Calculated properties

optB88-vdW on rev-vdW-DF2 geometries predicts that an ordered monolayer of the alkyne C20H38 (R-C≡CH → RCC* + ½ H2, R = octadecyl) on clean RuAl(110) surface (packing density 3.19 molecules/nm², 2 per supercell) (remark: not checked against measurements; r2SCAN+rVV10's magnetism here may be an artefact) has an average reaction energy per adsorbate (uncoated surface and gas as reference, negative = favourable) of -4.04 eV. r²SCAN+rVV10 predicts that the band of the Rh-F stretch of F bonded to Mo and Rh (mixed with the skeletal bend at Mo bonded to five F and three Rh; 2 modes per cell) at the reacting site after the step MoF6 → MoF5* + F* on clean (111) surface of rhodium (slab model with a cell area of 1.0 nm²) (remark: such values missed their lab check in r2SCAN+rVV10; the product may have lower forms) has a mean harmonic wavenumber weighted by IR intensity of 317 cm-1. GGA-PBEsol gives fluorine atoms inserted at random interstitial positions in copper dialuminide in I4/mcm, no. 140 (11.9 for every 100 atomic sites of the perfect crystal) (remark: a cell changed shape, which a film might not allow) a mass per unit volume of 4.34 g/cm³ and a relative volume difference from the pristine crystal with the same number of sites (uncertain by 0.5 percentage points or more) of 9.6 %. DD-PBE0 on HSE06 geometries gives a substitutional Na impurity at the Zn site paired with a substitutional Cu impurity at the Zn site (NaZn–CuZn) in wurtzite zinc oxide (charge 0, spin 1, about Cs symmetry, nucleus: Zn with 4 O at 1.95 to 2.04 Å, 3.23 Å from the atom with the most spin, mean of 2 alike) (remark: the isotropic part lacks core polarization) an a_iso(⁶⁷Zn) of -3.49 MHz and a b(⁶⁷Zn) (hyperfine convention A∥ = a + 2b) of -0.52 MHz. PBEsol ΔSCF on r²SCAN+rVV10 geometries gives a C atom (in C2H6Ga; bonded to 3 H and Ga, and to Ta of the surface) of the adsorbed product of the step GaMe3 → GaMe2* + Me* on bare Ta(110) (coverage 0.81 per nm²) (remark: its lab check passed, but had no case like this; the product may have lower forms) a C 1s binding energy (referenced to the Fermi level, calibrated to one measured line) of 283.73 eV. rev-vdW-DF2//r²SCAN+rVV10 gives the removal of one surface atom as Cu(g) on Cu(100) + 23.7 F/nm² (adsorbed on the bare surface) (in-plane supercell area: 1.01 nm2) (remark: not checked against measurements; a rebuilt layer, which a real surface needn't reach; an upper bound) a minimum removal energy over the sites sampled, any ligands coming from the surface of 3.76 eV. r2SCAN meta-GGA gives a Si dangling bond (backed by three Si) near the interface of HfO2 on Si(001) (0.7 Å into the Si from interface 2, the lower (001) face of Si against HfO2, total charge 0, reaction: Si-F + H2O → Si-OH + HF) (remark: one path at one site in one model; an end point may not be fully relaxed; the path dips below its end; not checked against measurements) a final-state energy relative to the isolated neutral passivated site and gas-phase H2O of -0.47 eV. TASK predicts that V_C near the interface of SiO2 on the 4H polytype of SiC, (11-20) face (6.9 Å inside the 4H-SiC as measured from interface 1, site with 4 bonds to Si) (remark: one site in one model; shallow levels aren't counted) has a stable charge state in the p-type limit (EF at the top of the 4H-SiC valence band) of 2 e and a stable charge q for a Fermi energy at the 4H-SiC conduction-band edge of -2 e. r²SCAN on HSE06 geometries predicts that a substitutional Rh impurity at the Hf site (RhHf) in monoclinic hafnium oxide (charge +1, spin 1, about C1 symmetry, nucleus: Rh with 6 O at 1.84 to 2.14 Å, part of the defect and with the most spin) has a Voronoi atomic spin population ρ of 1.085 electrons. rev-vdW-DF2 gives the elementary step *HfNF → *HfN + *F over Hf/N-terminated HfN(100) a TS Hf···F distance (bond cleavage) of 3.52 Å, a magnitude of the imaginary frequency at the transition state in the rigid-slab approximation of 97 cm-1, a net QTAIM charge on the adsorbate in the transition state of -1.18 e and a ZPE correction to Ea,fwd of -0.01 eV. collision-limit rate theory on PW6B95-D3(BJ)//ωB97X-D3(BJ) predicts that the vapor-phase conversion of IrCl(CO)3 to Ir(N(CH3)2)(CO)3 by protonolysis with HN(CH3)2 (byproduct HCl) (remark: the same calculation in ωB97M-V missed its lab check on rates; no saddle was found, and the real rate may be far lower) has a log10 rate constant (upper bound, cm3 molecule-1 s-1, 100 °C, high-P limit) of -24.3, a log10 rate constant (upper bound, cm3 molecule-1 s-1, 200 °C, high-P limit) of -21.5, a log10 rate constant (upper bound, cm3 molecule-1 s-1, 300 °C, high-P limit) of -19.6 and a log10 rate constant (upper bound, cm3 molecule-1 s-1, 400 °C, high-P limit) of -18.2. RPBE gives Al Σ5 (001) twist GB (fcc) with Si (one segregated atom for every 0.80 nm² of boundary) (remark: only its sign in r2SCAN was checked against measurements) a ΔW_sep per solute atom (Rice-Wang), as-cleaved solute site, negative for embrittlement of 0.00 eV. HSE06 hybrid DFT predicts that a substitutional Sr impurity at the Hf site paired with a substitutional Mg impurity at the Hf site (SrHf–MgHf) in HZO in Pc, no. 7 (polar orthorhombic phase, Hf and Zr in alternate (001) planes, charge -1, spin 1/2, about C1 symmetry, nucleus: Sr with 7 O at 2.32 to 2.49 Å, part of the defect, 3.2 Å from the atom with the most spin) (remark: this charge is never the stable one; the isotropic part lacks core polarization) has a smallest-magnitude principal value of the ⁸⁷Sr hyperfine tensor of -5.80 MHz, a ⁸⁷Sr principal hyperfine coupling constant of intermediate magnitude of -5.84 MHz and a ⁸⁷Sr hyperfine principal component Azz (largest in magnitude) of -16.1 MHz. DD-PBE0 on HSE06 geometries predicts that a substitutional Ga impurity at the Al site paired with a substitutional C impurity at the O site (GaAl–CO) in sapphire (alumina) (charge +1, spin 1/2, about C1 symmetry, nucleus: Ga with 5 O at 1.89 to 2.11 Å and 1 C at 2.01 Å, part of the defect, 2.01 Å from the atom with the most spin) (remark: this charge is never the stable one; the isotropic part lacks core polarization) has a gallium-69 contact hyperfine constant of 149 MHz and a Ga-69 dipolar hyperfine constant A_dip (A∥ = A_iso + 2A_dip) of 16.9 MHz. PBEsol ΔSCF on r²SCAN+rVV10 geometries predicts that a C atom (in C3H9AlN; bonded to 3 H and N; one of 3 alike) of reacted AlH3(NMe3) (split into C3H11AlN (on Ir and O) and H (on Ir)) on Ir(111), with a quarter layer of O in fcc hollows (2×2) (coverage 0.98 per nm²) (remark: not checked against measurements; other products may be lower; the hole is probably overscreened in this small cell) has a core-level C 1s binding-energy shift (relative to C bonded to 3 H and N in gaseous AlH3(NMe3), after adding the adsorbate-free surface's work function) of 0.50 eV. ωB97M-V/SMD//B3LYP-D4 predicts that the aqueous H2PO4⁻ etch step that breaks the Si-O bond of Si(OH)3-OB(OH)3⁻ (borosilicate glass model cluster) (extra explicit waters: 3, etchant: 1 M, mechanism: associative, path: alternative to the lowest found) (remark: this method missed its lab check; continuum solvation is poor at so high a charge) has a ΔG‡ at 25 °C (maximum rise in G from the reactants or any prior minimum) of 56.8 kJ/mol.